Ag2BiGaS4 (I-4), on the lattice of Ag2BiGaSe4 | r2SCAN | calculated smallest direct gap: 2.100 eV
ScIn2Cu3O6 (C2/m, monoclinic) | PBEsol | calculated smallest direct gap: 1.114 eV
PtF2Br2 (Cmmm, orthorhombic) | r2SCAN+D3(BJ) | calculated smallest direct gap: 0.909 eV
TiBaN2 (I-42d, tetragonal) | HSE06 | calculated smallest direct gap: 2.811 eV